* fourth transition state in the aqueous cleavage of the Si-N bond of Si(NH2)3-NHSi(NH2)3 (a cluster model of silicon nitride) by HF, 3 further explicit waters, etchant at 1 mol/L, associative path; at this point: Si-N breaks: B3LYP-D4/C-PCM Si–N distance to the leaving group 2.806 angstrom, imag. freq. (abs. value) 80 cm⁻¹
* first intermediate in the aqueous cleavage of the Si-N bond of Si(NH2)2-NH in the ring Si(NH2)2NH(SiH2NH) (a cluster model of silicon nitride) by HF, 3 further explicit waters, etchant at 1 mol/L, associative path; at this point: adduct: B3LYP-D4/C-PCM Si–N distance to the leaving group 1.845 angstrom, Si–F bond distance (new bond) 1.660 angstrom, bond angle between the newly attached and departing groups 96 degrees
* first intermediate formed when OH⁻ cleaves the Si-N bond of Si(NH2)3-NHSi(NH2)3 (a silicon nitride model cluster) in water, 3 further explicit waters, etchant at 1 mol/L, associative path; at this point: adduct: B3LYP-D4/C-PCM Si–N distance to the leaving group 1.792 angstrom, Si–O bond distance (new bond) 1.795 angstrom, bond angle between the newly attached and departing groups 92 degrees
* the first intermediate in the aqueous cleavage of the Si-N bond of Si(NHSiH3)2F-NHSiH3 (a cluster model of silicon nitride) by HF with H3O⁺, 3 further explicit waters, etchant at 1 mol/L, its parts already together, associative path; at this point: adduct: B3LYP-D4/C-PCM Si–N distance to the leaving group 1.878 angstrom
* second transition state for cleavage of the Si-N bond in the silicon nitride cluster model Si(NH2)3-N(SiH3)2 by aqueous NH2O⁻, 3 further explicit waters, etchant at 1 mol/L, associative path; at this point: Si-N breaks: B3LYP-D4/C-PCM Si–N distance to the leaving group 2.687 angstrom, imag. freq. (abs. value) 74 cm⁻¹
* second transition state in the aqueous cleavage of the Si-N bond of Si(OSiH3)(NH2)2-NHSiH3 (a cluster model of silicon oxynitride) by HF2⁻, 3 further explicit waters, etchant at 1 mol/L, associative path; at this point: H transfer: B3LYP-D4/C-PCM Si–N distance to the leaving group 1.903 angstrom, imag. freq. (abs. value) 748 cm⁻¹
* second intermediate in the aqueous cleavage of the Si-N bond of SiH3-NHSiH3 (a cluster model of hydrogen-rich nitride or polysilazane) by water, 3 further explicit waters, in pure water, associative path; at this point: adduct: B3LYP-D4/C-PCM Si–N distance to the leaving group 2.022 angstrom
* second intermediate in the aqueous cleavage of the Si-N bond of Si(NH2)3-NHCH3 (a cluster model of SiCN) by F⁻, 3 further explicit waters, etchant at 1 mol/L, associative path; at this point: adduct: B3LYP-D4/C-PCM Si–N distance to the leaving group 2.014 angstrom, Si–F bond distance (new bond) 1.735 angstrom, bond angle between the newly attached and departing groups 179 degrees
* the fourth transition state in the aqueous cleavage of the Si-N bond of Si(NH2)2(OH)-NHSiH3 (a cluster model of silicon nitride) by water (helped by H3PO4), 3 further explicit waters, etchant at 1 mol/L, associative path; at this point: H transfer: B3LYP-D4/C-PCM Si–N distance to the leaving group 1.819 angstrom, imag. freq. (abs. value) 688 cm⁻¹
* second transition state in the aqueous cleavage of the Si-N bond of Si(OPO(OH)2)(OH)2-NHSiH3 (a cluster model of nitride in phosphoric acid) by HF2⁻, 3 further explicit waters, etchant at 1 mol/L, associative path; at this point: 3 H transfers: B3LYP-D4/C-PCM Si–N distance to the leaving group 1.794 angstrom, imag. freq. (abs. value) 456 cm⁻¹
* the second transition state in the aqueous cleavage of the Si-N bond of SiH2(NH2)-NHSiH3 (a cluster model of hydrogen-rich nitride or polysilazane) by HF2⁻, 3 further explicit waters, etchant at 1 mol/L, associative path; at this point: Si-F forms: B3LYP-D4/C-PCM Si–N distance to the leaving group 1.763 angstrom, imag. freq. (abs. value) 93 cm⁻¹, length of the forming Si–F bond 2.437 angstrom, angle θ between the incipient bond and the bond to the leaving group (LG) 172 degrees
* sixth transition state in the aqueous cleavage of the Si-N bond of Si(NHSiH3)F2-NHSiH3 (a cluster model of silicon nitride) by HF with H3O⁺, 3 further explicit waters, etchant at 1 mol/L, its parts already together, associative path; at this point: Si-N breaks: B3LYP-D4/C-PCM Si–N distance to the leaving group 3.039 angstrom, imag. freq. (abs. value) 103 cm⁻¹
* the second intermediate in the aqueous cleavage of the Si-N bond of Si(OSi(OH)3)(OH)2-NHSiH3 (a cluster model of nitride with silica on it) by F⁻, 3 further explicit waters, etchant at 1 mol/L, associative path; at this point: adduct: B3LYP-D4/C-PCM Si–N distance to the leaving group 1.972 angstrom, Si–F bond distance (new bond) 1.735 angstrom, bond angle between the newly attached and departing groups 177 degrees
* third transition state in the aqueous cleavage of the Si-N bond of Si(NH2)3-NHCH3 (a cluster model of SiCN) by acid hydrolysis with H3O⁺, 3 further explicit waters, etchant at 1 mol/L, associative path; at this point: Si-N breaks: B3LYP-D4/C-PCM Si–N distance to the leaving group 2.878 angstrom, imag. freq. (abs. value) 66 cm⁻¹
* fourth transition state in the aqueous cleavage of the Si-N bond of SiH(NH2)2-NHSiH3 (a cluster model of hydrogen-rich nitride or polysilazane) by water (helped by H3PO4), 3 further explicit waters, etchant at 1 mol/L, associative path; at this point: H transfer: B3LYP-D4/C-PCM Si–N distance to the leaving group 1.818 angstrom, imag. freq. (abs. value) 757 cm⁻¹
* the fifth intermediate in the aqueous cleavage of the Si-N bond of Si(NHSiH3)3-NH2 (a cluster model of silicon nitride) by HF with H3PO4, 3 further explicit waters, etchant at 1 mol/L, its parts already together, associative path; at this point: adduct: B3LYP-D4/C-PCM Si–N distance to the leaving group 1.991 angstrom, Si–F bond distance (new bond) 1.742 angstrom, bond angle between the newly attached and departing groups 179 degrees
* second intermediate in the aqueous cleavage of the Si-N bond of Si(OSiH3)(NH2)2-NHSiH3 (a cluster model of silicon oxynitride) by HF with H3O⁺, 3 further explicit waters, etchant at 1 mol/L, its parts already together, associative path; at this point: adduct: B3LYP-D4/C-PCM Si–N distance to the leaving group 1.706 angstrom, Si–F bond distance (new bond) 1.729 angstrom, bond angle between the newly attached and departing groups 91 degrees
* intermediate in the aqueous cleavage of the Si-N bond of Si(OH)3-NH2 (a cluster model of silicon nitride) by OH⁻, no further explicit waters, etchant at 1 mol/L, associative path; at this point: adduct: B3LYP-D4/C-PCM Si–N distance to the leaving group 2.113 angstrom
* second transition state for cleavage of the Si-N bond in the silicon nitride cluster model Si(NH2)2F-NH2 by aqueous HF2⁻, 3 further explicit waters, etchant at 1 mol/L, associative path; at this point: Si-N breaks: B3LYP-D4/C-PCM Si–N distance to the leaving group 3.173 angstrom, imag. freq. (abs. value) 95 cm⁻¹
* intermediate in the aqueous cleavage of the Si-N bond of Si(NHSiH3)2F-NHSiH3 (a cluster model of silicon nitride) by HCl, 3 further explicit waters, etchant at 1 mol/L, its parts already together, associative path; at this point: adduct: B3LYP-D4/C-PCM Si–N distance to the leaving group 1.848 angstrom, Si–Cl bond distance (new bond) 2.411 angstrom, bond angle between the newly attached and departing groups 87 degrees
* first transition structure in the reaction where the H2PO4⁻ anion cleaves the Si–N bond of SiF3–NHSiH3 (a molecular model of silicon nitride) in water, 3 further explicit waters, etchant at 1 mol/L, associative path; at this point: Si-O forms: B3LYP-D4/C-PCM Si–N distance to the leaving group 1.662 angstrom, imag. freq. (abs. value) 32 cm⁻¹, length of the forming Si–O bond 3.109 angstrom, angle θ between the incipient bond and the bond to the leaving group (LG) 64 degrees
* fourth transition state in the aqueous cleavage of the Si-N bond of SiF3-NHSiH3 (a cluster model of silicon nitride) by F⁻ with NH4⁺, 3 further explicit waters, etchant at 1 mol/L, its parts already together, associative path; at this point: 2 H transfers: B3LYP-D4/C-PCM Si–N distance to the leaving group 1.983 angstrom, imag. freq. (abs. value) 988 cm⁻¹
* fourth intermediate in the aqueous cleavage of the Si-N bond of Si(NH2)3-NHSi(NH2)3 (a cluster model of silicon nitride) by HF with H3O⁺, 3 further explicit waters, etchant at 1 mol/L, its parts already together, associative path; at this point: adduct: B3LYP-D4/C-PCM Si–N distance to the leaving group 1.806 angstrom
* third transition state in the aqueous cleavage of the Si-N bond of Si(SiH3)(NH2)2-NHSiH3 (a cluster model of silicon-rich nitride) by F⁻, 3 further explicit waters, etchant at 1 mol/L, associative path; at this point: Si-N breaks: B3LYP-D4/C-PCM (remark: the vibrations don't confirm a saddle) Si–N distance to the leaving group 2.656 angstrom, imag. freq. (abs. value) 27 cm⁻¹
* third intermediate in the aqueous cleavage of the Si-N bond of Si(NH2)2(OH)-NHSiH3 (a cluster model of silicon nitride) by HF with acetic acid, 3 further explicit waters, etchant at 1 mol/L, its parts already together, associative path; at this point: adduct: B3LYP-D4/C-PCM Si–N distance to the leaving group 1.775 angstrom, Si–F bond distance (new bond) 1.725 angstrom, bond angle between the newly attached and departing groups 90 degrees
* TS2 of Si-N scission by H3PO4(aq) (silicon nitride modeled as the cluster Si(NH2)3-NHSi(NH2)3), 3 further explicit waters, etchant at 1 mol/L, associative path; at this point: H transfer: B3LYP-D4/C-PCM Si–N distance to the leaving group 1.843 angstrom, imag. freq. (abs. value) 1003 cm⁻¹
* transition state 1 of the aqueous Si(OH)3-NH2 + H3PO4 reaction (Si-N cleavage, silicon nitride cluster model), 3 further explicit waters, etchant at 1 mol/L, associative path; at this point: Si-O forms: B3LYP-D4/C-PCM Si–N distance to the leaving group 1.836 angstrom, imag. freq. (abs. value) 56 cm⁻¹, length of the forming Si–O bond 2.843 angstrom, angle θ between the incipient bond and the bond to the leaving group (LG) 168 degrees
* the third intermediate in the aqueous cleavage of the Si-N bond of Si(NH2)2F-NH2 (a cluster model of silicon nitride) by OH⁻, 3 further explicit waters, etchant at 1 mol/L, associative path; at this point: adduct: B3LYP-D4/C-PCM Si–N distance to the leaving group 1.770 angstrom, Si–O bond distance (new bond) 1.619 angstrom, bond angle between the newly attached and departing groups 118 degrees
* the first transition state in the aqueous cleavage of the Si-N bond of Si(NH2)3-N(CH3)SiH3 (a cluster model of SiCN) by water, 3 further explicit waters, in pure water, associative path; at this point: Si-O forms: B3LYP-D4/C-PCM Si–N distance to the leaving group 1.737 angstrom, imag. freq. (abs. value) 112 cm⁻¹, length of the forming Si–O bond 2.622 angstrom, angle θ between the incipient bond and the bond to the leaving group (LG) 174 degrees
* the first intermediate in the aqueous cleavage of the Si-N bond of Si(NH2)3-NHSiF3 (a cluster model of silicon nitride) by acid hydrolysis with H3O⁺, 3 further explicit waters, etchant at 1 mol/L, associative path; at this point: adduct: B3LYP-D4/C-PCM Si–N distance to the leaving group 1.762 angstrom, Si–O bond distance (new bond) 1.888 angstrom, bond angle between the newly attached and departing groups 87 degrees
* first transition structure in the reaction where the OH⁻ anion cleaves the Si–N bond of Si(NH2)2(OH)–NHSiH3 (a molecular model of silicon nitride) in water, 1 further explicit water, etchant at 1 mol/L, associative path; at this point: Si-O forms: B3LYP-D4/C-PCM Si–N distance to the leaving group 1.741 angstrom, imag. freq. (abs. value) 181 cm⁻¹, length of the forming Si–O bond 2.413 angstrom, angle θ between the incipient bond and the bond to the leaving group (LG) 80 degrees
* the second transition state in the aqueous cleavage of the Si-N bond of Si(CH3)(OH)2-NHSiH3 (a cluster model of SiCN) by HF2⁻, 3 further explicit waters, etchant at 1 mol/L, associative path; at this point: Si-N breaks: B3LYP-D4/C-PCM Si–N distance to the leaving group 2.421 angstrom, imag. freq. (abs. value) 144 cm⁻¹